[revPBE] InSe, 2D sheet: ionization potential = 5.9 eV
[PBE+rVV10L] 3R-MoSSe (R3m), sheet, 3 layers (remark: doubtful): ionization potential = 5.9 eV
[PBEsol] MoSTe, 2D sheet (remark: doubtful): ionization potential = 4.5 eV
[r²SCAN] BN, sheet: ionization potential = 6.0 eV